Simulation summary

[DFT-r2SCAN] orthorhombic Sm2AlGe3 in Pnma: mean atoms-in-molecules (AIM) basin volume for Sm = 19.6 Å^3, mean atoms-in-molecules (AIM) basin volume for Al = 10.3 Å^3, mean atoms-in-molecules (AIM) basin volume for Ge = 27.6 Å^3
[DFT-r2SCAN] monoclinic Ca2(O2)F2 in C2/m: band gap pressure coefficient = -1.7 meV/GPa, theoretical dE_g/d ln V = 0.15 eV, theoretical rate of change of the minimum vertical gap with the natural logarithm of volume = -0.71 eV, bulk modulus (K) = 90.6 GPa